Computed values

## Bi3SbTe6 (space group P21/m), Bi vacancy (V_Bi), 2e (0.42, 0.25, 0.86), under optimal growth conditions for forming this defect
r²SCAN+rVV10 with HSE06 band edges results
remark: further charges may be stable
defect formation energy E^f for a mid-gap Fermi level: 0.84 eV

## zinc selenide, vacancy–vacancy defect pair (V_Zn–V_Zn)
DFT-r2SCAN results
remark: v_Zn–v_Zn can rearrange into a lower defect
trap level E_t − E_v (3−/2−): 0.99 eV
trap level E_t − E_v (4−/3−): 1.84 eV

## CuCa2F8 (space group C2/m), (110) slab, top layer F, then F and Cu, from the bulk band edges
DFT-HSE06 results
remark: The electron affinity lies outside the usual range, so it may be wrong
E_vac − E_VBM: 10.4 eV

## 1T-tin diselenide, substitutional Br impurity at the Se site (Br_Se), optimal growth conditions for forming the defect
r²SCAN+rVV10 with HSE06 band edges results
defect formation energy ΔH_D,q (q = +1, E_F = E_V): -0.59 eV
defect formation energy ΔH_D,q (q = 0, E_F = E_V): 0.69 eV